DFT results

r2SCAN predicts that KGa(SeO4)2 [C2/m, no. 12] has a centroid of the K-projected phonon DOS of 108 1/cm, a centroid of the Ga-projected phonon DOS of 223 1/cm, a centroid of the Se-projected phonon DOS of 343 1/cm and a centroid of the O-projected phonon DOS of 458 1/cm. r2SCAN gives BaCa(CO3)2 [P321] a centroid of the Ba-projected phonon DOS of 105 1/cm, a centroid of the Ca-projected phonon DOS of 200 1/cm, a centroid of the C-projected phonon DOS of 1007 1/cm and a centroid of the O-projected phonon DOS of 487 1/cm.